{"compound": "ScFe₃Co₄", "space_group": "Im3̄m", "method": "r²SCAN", "E_f [eV/atom]": -0.2}
{"compound": "CrB₂", "space_group": "P6₃/mmc", "system": "(101̄3) facet", "method": "r²SCAN", "γ_surf [J/m²]": 2.6}
{"compound": "NbPtGe", "space_group": "Pnma", "method": "r²SCAN", "net spin moment [Bohr magnetons per atom]": 0.0}
{"compound": "BiMnGaO₅", "space_group": "Pbam", "system": "temperature: 300", "method": "Boltzmann equation in PET-OMat, on a structure that the potential relaxed and DFT didn't", "remark": "without scattering by spins", "mean phonon thermal conductivity κph at 300 K from the Peierls-Boltzmann equation with a learned interatomic potential [W m⁻¹ K⁻¹]": 3.18, "largest principal value of the lattice thermal conductivity tensor at 300 K (machine learning interatomic potential, phonon BTE) [W m⁻¹ K⁻¹]": 3.35, "smallest principal value of the MLIP-based BTE lattice thermal conductivity tensor at 300 K [W m⁻¹ K⁻¹]": 2.88, "lattice thermal conductivity anisotropy ratio κ_max/κ_min at 300 K (BTE, machine-learned potential)": 1.17, "mean phonon thermal conductivity κph at 300 K for isotopically pure material (Boltzmann transport, machine-learned force field) [W m⁻¹ K⁻¹]": 3.19, "κph(300 K) along a from Boltzmann transport with a machine-learned force field [W m⁻¹ K⁻¹]": 3.35}
{"compound": "TbPoF", "space_group": "P213", "system": "(110) surface", "method": "r²SCAN", "remark": "4f levels left out", "VBM depth below vacuum [eV]": 5.5}
{"compound": "YF₃", "space_group": "P3̄c1", "lab value": "YF3 (Pnma): cohesive energy = 6.14 eV per atom (heats of formation); YF3 (orthorhombic YF3 type, Pnma): density = 5.069 g/cm³ (X-ray density, X-ray diffraction)", "method": "r²SCAN", "crystallographic density Dx [g/cm³]": 5.28, "E_hull (compound itself excluded from the hull) [meV/atom]": 27, "cohesive energy [eV/atom]": 6.15}
{"compound": "HgIn₂Te₃Se", "space_group": "P2₁2₁2₁", "method": "HSE", "calculated bandgap energy [eV]": 0.9}
{"compound": "Na2Mg2N", "space_group": "R-3m", "method": "r²SCAN", "average volume per atom [Å³/atom]": 22}
{"compound": "BaMgTe2O6", "space_group": "Pnma", "system": "temperature: 300", "method": "Boltzmann equation in PET-MAD, on a structure that the potential relaxed and DFT didn't", "mean phonon thermal conductivity κph at 300 K from the Peierls-Boltzmann equation with a learned interatomic potential [W m⁻¹ K⁻¹]": 1.75, "largest principal value of the lattice thermal conductivity tensor at 300 K (machine learning interatomic potential, phonon BTE) [W m⁻¹ K⁻¹]": 2.36, "smallest principal value of the MLIP-based BTE lattice thermal conductivity tensor at 300 K [W m⁻¹ K⁻¹]": 1.38, "lattice thermal conductivity anisotropy ratio κ_max/κ_min at 300 K (BTE, machine-learned potential)": 1.71, "mean phonon thermal conductivity κph at 300 K for isotopically pure material (Boltzmann transport, machine-learned force field) [W m⁻¹ K⁻¹]": 1.75, "average phonon linewidth-to-frequency ratio at 300 K from the Boltzmann transport equation with a machine-learned interatomic potential [%]": 3.40}
{"compound": "LiPdH₃", "space_group": "Pm3̄m", "method": "PBEsol, harmonic", "lowest zone-centre optic phonon wavenumber calculated with PBEsol (negative when imaginary) [cm^-1]": 153, "GGA-PBEsol frequency of the top Gamma-point phonon excluding the LO shift [cm^-1]": 1645, "PBEsol-calculated frequency of the lowest-lying cell-doubling phonon (negative for an unstable mode) [cm^-1]": -82, "PBEsol frequency of the most unstable phonon mode (negative, or 0 if no mode is unstable) [cm^-1]": -82, "ω_max (PBEsol phonons) [cm^-1]": 1770, "octahedral tilt mode frequency (PBEsol, negative if imaginary) [cm^-1]": -82}
{"compound": "Zn₆Ge₅SiAs₁₂", "space_group": "C2", "method": "r²SCAN", "crystallographic density Dx [g/cm³]": 5.21, "E_hull (compound itself excluded from the hull) [meV/atom]": 0, "cohesive energy [eV/atom]": 3.04}
{"compound": "CdAl₂GeP₄", "space_group": "I4̄2m", "system": "temperature: 300", "method": "Boltzmann equation in r2SCAN", "mean phonon thermal conductivity at 300 K calculated with the r2SCAN functional [W m⁻¹ K⁻¹]": 20.7, "lowest principal lattice thermal conductivity at 300 K from the phonon Boltzmann equation with r2SCAN force constants [W m⁻¹ K⁻¹]": 18.67, "κph anisotropy ratio (max/min, 300 K, r2SCAN-BTE)": 1.16, "r2SCAN Boltzmann-equation mean phonon linewidth relative to frequency at 300 K [%]": 0.55, "Wigner coherence term as a fraction of the total lattice thermal conductivity at 300 K (r2SCAN, Boltzmann transport) [%]": 0.42}
{"compound": "KBeAs", "space_group": "P6₃/mmc", "method": "r2SCAN+rVV10", "modulus of rigidity [GPa]": 35, "modulus of elasticity [GPa]": 83}
{"compound": "Cs₂GeH₃", "space_group": "P3m1", "method": "r²SCAN", "crystallographic density Dx [g/cm³]": 2.33, "E_hull (compound itself excluded from the hull) [meV/atom]": 96, "cohesive energy [eV/atom]": 2.19, "density of states at the Fermi level [per eV per atom]": 0.28}
{"compound": "Sn5Se4S", "space_group": "R3m", "method": "r2SCAN+rVV10", "crystallographic density Dx [g/cm³]": 5.85, "E_hull (compound itself excluded from the hull) [meV/atom]": 52, "cohesive energy [eV/atom]": 3.53}
{"compound": "Rb₂In₂Sb₂I", "space_group": "I4/mmm", "system": "(105) facet", "method": "GGA-PBEsol", "E_vac − EF [eV]": 3.4}
{"compound": "InGe₃Te", "space_group": "P6₃mc", "method": "HSE", "calculated direct band gap [eV]": 0.40, "calculated fundamental gap including spin–orbit effects [eV]": 0.31}
{"compound": "SrCa(O₂)₂", "space_group": "C2", "system": "gap: G0W0", "method": "G0W0@r2SCAN", "calculated smallest direct gap from G₀W₀, neglecting the electron–hole interaction [eV]": 6.58}
{"compound": "Sr2LaY2Se4I2", "space_group": "P3m1", "method": "r2SCAN+rVV10", "ρλ product [10⁻¹⁶ Ω m²]": 32.7, "resistivity × electron MFP, best axis [10⁻¹⁶ Ω m²]": 21.8, "net transport spin polarization along the majority-spin direction [%]": 0.00}
{"compound": "rock-salt ScSe", "space_group": "Fm-3m", "system": "spin-orbit: if heavy", "method": "r²SCAN", "ω_log (r2SCAN, with any SOC correction) [meV]": 7.6, "London penetration depth λL in the clean limit [nm]": 52, "r2SCAN superconducting coherence length in the clean limit, including any spin-orbit correction [nm]": 30, "relative width of the superconducting gap distribution on the Fermi surface in r2SCAN, with any spin-orbit coupling correction [%]": 63}
{"compound": "MgZr₂N₃", "space_group": "P3̄m1", "method": "r2SCAN+rVV10", "photon-energy span of the hyperbolic band [eV]": 0.72, "chroma C*": 14, "CIE L*": 53, "a*": 13, "CIELAB yellow-blue coordinate b*": -6, "lowest of the three principal plasma energies [eV]": 2.38}
{"compound": "SrMg₂N₂", "space_group": "P3̄m1", "system": "(0001) facet", "method": "r²SCAN", "γ_surf [J/m²]": 1.1}
{"compound": "Sm₂Gd₂Cu₂TiO₁₀", "space_group": "P2₁", "method": "r2SCAN+U", "average volume per atom [Å³/atom]": 12}
{"compound": "Li₂BeSiO₄", "space_group": "P2₁/c", "lab value": "Li2BeSiO4 (liberite, Pc): density = 2.69 g/cm³", "method": "r²SCAN", "crystallographic density Dx [g/cm³]": 2.68, "E_hull (compound itself excluded from the hull) [meV/atom]": 18, "cohesive energy [eV/atom]": 5.69}
{"compound": "MgBeMn₂Ga₄Mo₃O₁₆", "space_group": "P3m1", "system": "(0001) facet", "method": "r²SCAN", "remark": "may be polar", "γ_surf [J/m²]": 1.2}
{"compound": "Zn2Ge3O8", "space_group": "P4332", "method": "r2SCAN, Reuss's bound at 300 K", "BR (300 K, r2SCAN) [GPa]": 158.1}
{"compound": "Tl₂SrTe₂", "space_group": "P4/nmm", "method": "HSE", "minimum vertical separation between the two lowest conduction bands near the CBM (HSE06, up to 5 eV) [eV]": 1.13, "averaged effective mass of the heavier carrier type with the HSE06 hybrid functional [m_e]": 0.31}
{"compound": "Ba2HgSe3", "space_group": "Pnma", "method": "r2SCAN+rVV10", "net spin moment [Bohr magnetons per atom]": 0.0}
{"compound": "Sc₃Ru₃RhSn", "space_group": "R3̄m", "method": "r²SCAN", "E_f [eV/atom]": -0.7}
{"compound": "Zr₅Al₃N", "space_group": "P6₃/mcm", "method": "r²SCAN", "modulus of rigidity [GPa]": 77, "modulus of elasticity [GPa]": 189}
{"compound": "Li₂Zn₄O₅", "space_group": "Pnnm", "method": "r²SCAN", "ε∞ (polaron model input)": 3.92, "static relative permittivity εs entering the polaron model": 9.5}
{"compound": "CsGe₈H", "space_group": "P2/m", "method": "r²SCAN", "compression modulus [GPa]": 41}